DFT results

With r2SCAN+rVV10, we obtain for layered hexagonal (held flat) GaN with In on 16.7% of the cation sites (clamped to the wurtzite phase's (0001) plane at -3% biaxial strain, one quasi-random Ga40In8N48 cell) a mean atomic charge of Ga from Bader analysis of 1.63 e, a mean atomic charge of In from Bader analysis of 1.60 e and a mean atomic charge of N from Bader analysis of -1.63 e.
With r2SCAN+rVV10, we obtain for zinc blende GaN co-doped with 8.33% Sr and 8.33% Hf on the cation sites (zero stress, one Ga40Sr4Hf4N48 special quasirandom structure (SQS)) a mean atomic charge of Ga from Bader analysis of 1.63 e, a mean atomic charge of Hf from Bader analysis of 2.32 e, a mean atomic charge of Sr from Bader analysis of 1.44 e and a mean atomic charge of N from Bader analysis of -1.67 e.
Calculations on GaN, layered hexagonal, buckling suppressed by constraint, cation-site dopants Zn (8.33%) and Ti (8.33%) (film constrained in plane to the (0001) net of the wurtzite phase, equibiaxial strain +2%, alloy modeled by one Ga40Zn4Ti4N48 SQS) with r2SCAN+rVV10 yield a mean atomic charge of Ga from Bader analysis of 1.70 e, a mean atomic charge of Zn from Bader analysis of 1.13 e, a mean atomic charge of Ti from Bader analysis of 2.06 e and a mean atomic charge of N from Bader analysis of -1.68 e.
With r2SCAN+rVV10, we obtain for GaN, layered hexagonal, buckling suppressed by constraint, cation-site dopants Zn (16.7%) and Ge (16.7%) (zero stress, one Ga32Zn8Ge8N48 special quasirandom structure (SQS)) a mean atomic charge of Ga from Bader analysis of 1.70 e, a mean atomic charge of Zn from Bader analysis of 1.15 e, a mean atomic charge of Ge from Bader analysis of 2.10 e and a mean atomic charge of N from Bader analysis of -1.67 e.
Calculations on GaN, layered hexagonal, buckling suppressed by constraint, cation-site dopants Be (4.17%) and Hf (4.17%) (zero stress, one Ga44Be2Hf2N48 special quasirandom structure (SQS)) with r2SCAN+rVV10 yield a mean atomic charge of Ga from Bader analysis of 1.70 e, a mean atomic charge of Be from Bader analysis of 1.74 e, a mean atomic charge of Hf from Bader analysis of 2.37 e and a mean atomic charge of N from Bader analysis of -1.73 e.
With r2SCAN+rVV10, we obtain for layered hexagonal (held flat) GaN with Li on 4.17% of the cation sites and Hf on 8.33% of the cation sites (stress-free, one quasi-random Ga42Hf4Li2N48 cell) a mean atomic charge of Ga from Bader analysis of 1.70 e, a mean atomic charge of Hf from Bader analysis of 2.37 e, a mean atomic charge of Li from Bader analysis of 0.88 e and a mean atomic charge of N from Bader analysis of -1.72 e.
With r2SCAN+rVV10, we obtain for Hf0.5Zr0.5O2:Ga (Pca2₁, 12.5% cation-site substitution, 3.12% of O sites vacant for charge balance) ((001) film, biaxial strain ε = +2%, one quasi-random cation arrangement in a Hf14Zr14Ga4O62 cell) (remark: the polar phase is strongly distorted) a mean atomic charge of Ga from Bader analysis of 2.00 e.
Calculations on GaN, layered hexagonal, buckling suppressed by constraint, cation-site dopants Li (12.5%) and Zr (25%) (zero stress, one Ga30Zr12Li6N48 special quasirandom structure (SQS)) with r2SCAN+rVV10 yield a mean atomic charge of Ga from Bader analysis of 1.67 e, a mean atomic charge of Li from Bader analysis of 0.88 e, a mean atomic charge of Zr from Bader analysis of 2.32 e and a mean atomic charge of N from Bader analysis of -1.73 e.